DFT results

Task: estimate the PET-OMAD-S (machine-learned potential) result for NiAs-type AlAs (P63/mmc).
Answer: energy relative to zinc blende 169.1 meV per atom